Calculated properties

[DFT-r2SCAN] a-InGaZnO4, O atom (bonded to 1 In, 1 Ga and 1 Zn; to 1 In, 2 Ga and 1 Zn without the defect; 2.63 Å from the defect) at an O vacancy holding one H (charge +1; as H on metal; the missing O was bonded to 1 In, 1 Ga and 1 Zn; nearest metals Zn at 2.0 Å, Ga at 2.0 Å, In at 2.5 Å, Ga at 2.7 Å and Ga at 3.1 Å) (remark: not checked against measurements; a learned potential made the glass; without the cell's charged background, about 0.2 eV higher per unit of positive charge; with the core hole its sign may differ): O 1s binding energy shift in the initial-state approximation, relative to the O mean in the pristine film = 0.09 eV, initial-state chemical shift of the O 1s XPS binding energy from the same atom's defect-free value = 0.13 eV
[DFT-r2SCAN] non-crystalline In–Ga–Zn oxide with [In]:[Ga]:[Zn] = 1:3:6, O atom (bonded to 3 Zn; 3.27 Å from the defect) at an O vacancy (charge +2; the missing O was bonded to 1 Ga and 3 Zn; nearest metals Ga at 2.1 Å, Zn at 2.4 Å, Zn at 2.4 Å, Zn at 2.6 Å and Zn at 2.9 Å) (remark: not checked against measurements; a learned potential made the glass; includes a lasting rearrangement of the glass; without the cell's charged background, about 0.2 eV higher per unit of positive charge; with the core hole its sign may differ): O 1s binding energy shift in the initial-state approximation, relative to the O mean in the pristine film = -0.01 eV, initial-state chemical shift of the O 1s XPS binding energy from the same atom's defect-free value = 0.48 eV
[DFT-r2SCAN] amorphous In-Ga-Zn oxide (In:Ga:Zn = 2:1:3), O atom (bonded to 1 In, 1 Ga and 1 Zn; 2.94 Å from the defect) at an O vacancy holding one H (charge +1; as H on metal; the missing O was bonded to 1 In, 2 Ga and 1 Zn; nearest metals Ga at 1.8 Å, Zn at 2.0 Å, Ga at 2.3 Å, In at 2.6 Å and In at 3.3 Å) (remark: not checked against measurements; a learned potential made the glass; without the cell's charged background, about 0.2 eV higher per unit of positive charge; with the core hole its sign may differ): O 1s binding energy shift in the initial-state approximation, relative to the O mean in the pristine film = 0.07 eV, initial-state chemical shift of the O 1s XPS binding energy from the same atom's defect-free value = -0.12 eV